Calculated properties

- BaO6SrZr2 [Fm-3m]: PBEsol formation energy -3.37 eV per atom
- Ge2MoSi2Ti [C2]: PET-OMAD-S (machine-learned potential) formation energy -0.47 eV per atom